Simulation summary

Formula  Symmetry  Functional  ρ [g/cm3]  Cohesive energy [eV/atom]  DOS at the Fermi level [per eV per atom]
PbPd2Rh2Mg3  P4/mmm  r²SCAN  8.98  3.87  0.335